Computed values

With DFT-LDA, we obtain for tetragonal iron cobalt tin germanide Fe$_8$Co$_2$SnGe (I4/mmm) a calculated bandgap energy of 0.00 eV.
As measured, unstrained SnO (P4/nmm) has a band gap of 0.7 eV (indirect, optical absorption). Calculations on SnO (Pmn21) (+2.25% shear strain between [100] and [010]) with HISS yield a calculated bandgap energy of 2.39 eV.
In experiments on unstrained TiS3 (P21/m), the band gap is 1.3 eV. Calculations on orthorhombic titanium sulfide TiS$_3$ (Cmcm) (-1.5% (010) biaxial strain) with r2SCAN+rVV10 yield a calculated bandgap energy of 0.35 eV.
With HSE06+D3(BJ), we obtain for monoclinic W$_2$SnS$_3$Se$_3$ (Cm) a calculated bandgap energy of 0.93 eV.
Calculations on B4P2AsSb (Amm2) (at 10 GPa) with GGA-PBEsol yield a calculated bandgap energy of 0.42 eV.
With HSE, we obtain for tetragonal Ag-Au compound Ag$_2$Au (I4/mmm) (at the lattice parameters of Pd$_2$Au) a calculated bandgap energy of 0.00 eV.
With WC, we obtain for cubic vanadium selenide V$_3$Se (Pm-3n) a calculated bandgap energy of 0.00 eV.
Calculations on monoclinic Hf$_2$SnS$_4$TeSe (Cm) with HSE06+D3(BJ) yield a calculated bandgap energy of 0.00 eV.
Calculations on triclinic Mg$_2$Hg$_4$Se$_3$S$_3$ (P1) with HSE yield a calculated bandgap energy of 1.34 eV.
With HSE, we obtain for hexagonal barium gallium silicide Ba$_2$Ga$_3$Si (P-6m2) a calculated bandgap energy of 0.00 eV.
With r2SCAN0, we obtain for trigonal strontium zirconium vanadium oxide SrZrV$_2$O$_8$ (P-3m1) a calculated bandgap energy of 5.77 eV.
Calculations on hexagonal Ta-Al compound TaAl$_2$ (P6$_2$22) (under 10 GPa pressure) with GGA-PBEsol yield a calculated bandgap energy of 0.00 eV.
Calculations on hexagonal SrZnOTe (P6$_3$mc) (+0.75% (10-10) biaxial strain) with r2SCANh yield a calculated bandgap energy of 2.93 eV.
With revPBE0, we obtain for triclinic magnesium zinc indium selenide MgZn$_2$In$_2$Se$_6$ (P1) (-2% (100) biaxial strain) a calculated bandgap energy of 2.64 eV.
With GW (G₀W₀@HSE06), we obtain for Pb2GeSe2Te (P3m1) (on the lattice of Pb2SnSe2Te) a calculated bandgap energy of 1.23 eV.
With HSE, we obtain for tetragonal La-Zn-Ga compound La$_2$ZnGa (P4/mmm) a calculated bandgap energy of 0.00 eV.